compound; symmetry; system; theory; remark; result
ordered Sn0.5Ge0.5S0.125Se0.875; Pm, No. 6; neutral Va_Sn (site 3 of 3), calculated in a cell of 32 atoms; HSE06; -; "calculated widest gap near the Fermi level 0.588 eV; calculated gap between filled and empty levels 0.588 eV"
NbCo(10-10) surface; P63/mmc, No. 194; d_slab = 8.6 Å; PBEsol; -; surface energy 2.91 J/m²
ordered In0.25Ga0.75P0.25As0.75; R3m, No. 160; neutral P_Ga (site 2 of 3), relative to the pure elements, supercell of 32 atoms; r2SCAN; -; defect formation energy 2.68 eV
VRh3; Pm-3m, No. 221; Sb_V, substituted fraction x = 1/8; WC; doubtful: it includes the strain energy of another functional's geometry; substitution energy 0.59 eV
Sc6NiGa5(0 1 0) surface; Cmmm, No. 65; d_slab = 6.9 Å; r2SCAN; -; density of states within about 0.2 eV of the Fermi level 0.769 states/eV per atom
GeBi4STe6; P-3m1, No. 164; Sb_Bi (next to 6 Te), substituted fraction x = 1/12; vdW-DF-cx; doubtful: it includes the strain energy of another functional's geometry; substitution energy 0.24 eV
BaSr2TiAl2O9; P-3m1; -; MACE-MPA-0 (machine-learned potential); -; bulk modulus 157 GPa
MgPdGa(0 1 0) surface; Pnma, No. 62; d_slab = 6.3 Å; r²SCAN+SOC; doubtful; density of states within about 0.2 eV of the Fermi level 0.368 states/eV per atom